Calculated properties

Task: estimate the GGA-PBEsol result for CaMn$_{2}$P$_{2}$ (space group P$\bar{3}$m1, no. 164) (ferromagnetic order).
Answer: magnetic moment per atom 0.67 μ_B/atom

Task: estimate the PBE+U result for Li$_{2}$MgCrF$_{7}$ (space group Ima2, no. 46).
Answer: maximum spin magnetic moment on a single atom 2.910 μB

Task: estimate the WC result for rhombohedral germanium telluride ((0001) in-plane biaxial strain of +3%).
Answer: E$_{strained}$ − E$_{unstrained}$ 14.30 meV per atom and average in-plane stress (tensile positive) 2.648 GPa

Q: What does GGA-PBE give for an ultrathin sheet of ordered TiS$_{0.5}$Se$_{1.5}$?
A: The work function Φ is 5.45 eV.